Formula	Space group	Case	Theory	Remark	Result
SrCaCo2O5	Pmmm	-	WC	-	density of states N(E) averaged over approximately EF ± 0.2 eV 0.635 states/eV per atom; spin polarisation in the vicinity of the Fermi level -84.90 %; largest single-site spin moment (m_max) 2.075 Bohr magnetons
Ta6CN2	C2/m	+2.4% biaxial strain in the (001) plane, other dimensions held	GGA-PBEsol	-	density of states N(E) averaged over approximately EF ± 0.2 eV 0.402 states/eV per atom; elastic strain energy 27.19 meV atom⁻¹; avg. in-plane stress (+ = tension) 13.56 GPa
IrCo2PtSi4	Pm	-	r2SCAN meta-GGA	-	density of states N(E) averaged over approximately EF ± 0.2 eV 0.249 states/eV per atom
L12 LaPd3	Pm-3m	-2% biaxial strain in the (001) plane	GGA-PBE	doubtful	density of states N(E) averaged over approximately EF ± 0.2 eV 0.252 states/eV per atom
rhombohedral VTiC₂	R3̄m, #166	-	GGA-PBE	-	density of states N(E) averaged over approximately EF ± 0.2 eV 0.425 states/eV per atom; average vF 4.022 10⁵ m/s
orthorhombic TaV₂CN₂	Amm2, #38	under biaxial strain of -1.6% in the (001) plane	GGA-PBE	-	density of states N(E) averaged over approximately EF ± 0.2 eV 0.592 states/eV per atom; elastic strain energy 11.78 meV atom⁻¹; avg. in-plane stress (+ = tension) -12.31 GPa
rhombohedral Fe₂RuNi	R3̄m, #166	-	GGA-PBEsol	-	density of states N(E) averaged over approximately EF ± 0.2 eV 1.170 states/eV per atom; average vF 2.923 10⁵ m/s; largest single-site spin moment (m_max) 2.164 Bohr magnetons
orthorhombic TaTiSi₂	Cmmm, #65	lattice parameters set to HfTiSi₂ values	GGA-PBEsol	doubtful	density of states N(E) averaged over approximately EF ± 0.2 eV 0.582 states/eV per atom
tetragonal TiHfCN	P4/mmm, #123	[001] axis strained uniaxially by +1.6%	GGA-PBEsol	-	density of states N(E) averaged over approximately EF ± 0.2 eV 0.308 states/eV per atom; average vF 6.424 10⁵ m/s; elastic strain energy 4.905 meV atom⁻¹; σ (uniaxial, tension positive) 8.663 GPa
cubic YAl₃	Pm3̄m, #221	lattice parameters set to YPt₃ values	vdW-DF-cx	-	density of states N(E) averaged over approximately EF ± 0.2 eV 0.253 states/eV per atom; average vF 9.204 10⁵ m/s; VRH shear modulus G 93.26 GPa; isotropic Young's modulus in the Voigt–Reuss–Hill (VRH) scheme 225.3 GPa; second-order elastic constant C11 239.9 GPa; second-order elastic constant C12 72.78 GPa
rhombohedral MnCo₃PbGa₃	R3, #146	under biaxial strain of +2% in the (0001) plane	r2SCAN+rVV10	-	density of states N(E) averaged over approximately EF ± 0.2 eV 0.436 states/eV per atom; spin polarisation in the vicinity of the Fermi level -45.41 %; largest single-site spin moment (m_max) 3.502 Bohr magnetons
orthorhombic PtNiSi₂	Pmn2₁, #31	under biaxial strain of +1.6% in the (100) plane	WC	-	density of states N(E) averaged over approximately EF ± 0.2 eV 0.320 states/eV per atom
orthorhombic Cd₂Mg₂S₃Te	Pmmm, #47	-	r2SCAN meta-GGA	-	density of states N(E) averaged over approximately EF ± 0.2 eV 0.056 states/eV per atom
NiSe	-	freestanding sheet, biaxial in-plane strain ε = +2%	GGA-PBE	-	density of states N(E) averaged over approximately EF ± 0.2 eV 1.238 states/eV per atom; elastic strain energy 2.859 meV atom⁻¹; average in-plane stress (tensile positive) 0.752 N/m
PdNi2	P63/mmc	at 7.5 GPa	DFT-LDA	-	density of states N(E) averaged over approximately EF ± 0.2 eV 1.962 states/eV per atom; spin polarisation in the vicinity of the Fermi level -64.37 %; largest single-site spin moment (m_max) 0.602 Bohr magnetons
tetragonal Mn₃Co₃Sn₂	P4̄m2, #115	under biaxial strain of -1.6% in the (001) plane	GGA-PBEsol	-	density of states N(E) averaged over approximately EF ± 0.2 eV 1.127 states/eV per atom; spin polarisation in the vicinity of the Fermi level -45.97 %; largest single-site spin moment (m_max) 2.965 Bohr magnetons; elastic strain energy 4.585 meV atom⁻¹; avg. in-plane stress (+ = tension) -3.324 GPa